First-principles data

Co [Fm-3m], Cu-O pair (Cu on Co's site and interstitial O), 108-site supercell, 3.95 Å apart, sharing 1 host neighbour, O beside 6 Co; RPBE on rescaled r2SCAN geometries (remark: not checked against measurements); pair binding energy (positive when binding is favorable) -0.027 eV
pristine wurtzite ZnO(101̄0), B atom (in BCl2; bonded to 2 Cl, and to O of the surface) of reacted BCl3 (split into BCl2 (on O and Zn) and Cl (on Zn)), coverage 0.75 per nm²; PBEsol ΔSCF on r2SCAN+rVV10 geometries (remark: its lab check passed, but had no case like this; other products may be lower; less sure, as electrons probably drifted into a level that the hole pulls down); B 1s core ionization energy (relative to the vacuum level of the surface with no adsorbate, calibrated using one experimental peak) 198.39 eV
diffusion of subsurface N toward the Ru(101̄0) surface, the most weakly bound atom of an adsorbed layer of 4.3 N atoms/nm² (3 per cell), with the others left on the surface, from its most stable site 2.15 to 4.3 Å deep to that up to 2.15 Å deep; BEEF-vdW on rescaled rev-vdW-DF2 geometries (remark: not checked against measurements); zero-point-exclusive overall barrier height 1.22 eV
NH₂- and NH-covered beta-phase Si₃N₄(0001) (6.0 and 6.0 per nm², respectively), O atom (in a molecule with no bond to the surface; bonded to C; accepting an H bond from N, accepting an H bond from O) of intact adsorbed 2,2,6,6-tetramethyl-3,5-heptanedione (enol), coverage 0.67 per nm²; r2SCAN+rVV10; r(O-C) 1.26 Å; H···A distance as acceptor A in N–H···A 2.23 Å; H···A distance as acceptor A in O–H···A 1.48 Å; height above the topmost non-hydrogen atom of the adsorbate-free surface 3.1 Å
transition state of the gas-phase ligand exchange ScCl3 + Si(CH3)3(N(CH3)2) → Sc(N(CH3)2)Cl2 + SiCl(CH3)3, singlet path; ωB97X-D3(BJ); incipient Si–Cl bond distance 2.31 Å; Mayer's bond order for the nascent silicon-chlorine bond 0.64
zinc-blende GaAs [F-43m], Pd on Ga's site, charge -1, spin 1, about C3v symmetry, nucleus: As with 3 Ga at 2.42 to 2.45 Å and 1 Pd at 2.44 Å, 2.44 Å from the atom with the most spin, mean of 3 alike; DD-PBE0 on HSE06 geometries (remark: the ground state is unsure; sensitive to the k-mesh); eQV_zz/h at the ⁷⁵As nucleus -19.5 MHz; spin density integrated over the atom's Voronoi cell 0.212 electrons
the reactant complex of the gas-phase oxidative addition Ru(cod)(CO)2 + H2O → RuH(cod)(OH)(CO)2, singlet; cod: 1,5-cyclooctadiene; ωB97M-V//ωB97X-D3(BJ) (remark: not checked against measurements); relative enthalpy at 298 K (vs. separated reactants) -33.2 kJ/mol
α-aluminum fluoride, S_{F}; DD-RSH-CAM (remark: this method missed its lab check); lowest value of q among the stable charge states -1 e
bare (110)-oriented molybdenum surface, surface Mo atom (bonded to 10 Mo, and to O of the adsorbate; 0.1 Å above the adsorbate-free surface's top heavy atom; one of 2 alike) beside intact adsorbed tBuOH, coverage 0.89 per nm²; r2SCAN ΔSCF on r2SCAN+rVV10 geometries (remark: its lab check passed, but had no case like this); Mo 3d5/2 core-level binding energy relative to E_F (calibrated against one experimental peak) 227.79 eV; Mo 3d5/2 CLS relative to the substrate component -0.10 eV; initial-state contribution to the Mo 3d5/2 core-level shift relative to the substrate peak 0.04 eV; final-state contribution to the Mo 3d5/2 core-level shift relative to the substrate peak -0.14 eV
SiO₂ (silica), Si PKA, α-quartz structure, bonded to 4 O, 180-atom cell at 0 K, kicked about 3° off [0001], 42° from pointing at a bonded neighbour, on a line that passes 0.9 Å from the O atom 4.3 Å ahead, one trajectory after a recoil of 46.9 eV; r2SCAN molecular dynamics; primary knock-on atom (PKA) kinetic energy E_k at a simulation time of 3.77 fs 37.26 eV; primary knock-on atom (PKA) kinetic energy E_k at a simulation time of 5.08 fs 32.96 eV; primary knock-on atom (PKA) kinetic energy E_k at a simulation time of 7.19 fs 29.47 eV; primary knock-on atom (PKA) kinetic energy E_k at a simulation time of 11.07 fs 26.94 eV; primary knock-on atom (PKA) kinetic energy E_k at a simulation time of 16.87 fs 22.48 eV; primary knock-on atom (PKA) kinetic energy E_k at a simulation time of 24.18 fs 16.86 eV
a-In–Ga–Zn–O with cation ratio In:Ga:Zn = 1:3:6, O atom (bonded to 4 Zn; 3.92 Å from the defect) at interstitial H (charge +1; as a hydroxyl; nearest metals Ga at 2.2 Å, Zn at 2.3 Å, Zn at 2.3 Å, Zn at 2.7 Å and Zn at 2.8 Å); LAK on r2SCAN geometries (remark: such values missed their lab check; a learned potential made the glass; includes a lasting rearrangement of the glass); ¹⁷O quadrupole coupling C_Q (eQV_zz/h) -2.88 MHz
monoclinic zirconia, (Hf_{Zr} + Ge_{Zr}) complex, charge +1, spin 1/2, about C1 symmetry, nucleus: Zr with 7 O at 2.03 to 2.22 Å, 2.22 Å from the atom with the most spin; r2SCAN on HSE06 geometries (remark: the isotropic part is numerically unsure by about 3 MHz; the isotropic part lacks core polarization; in a test radical the isotropic part was over 25% off the all-electron value); isotropic component of the ⁹¹Zr hyperfine tensor 8.63 MHz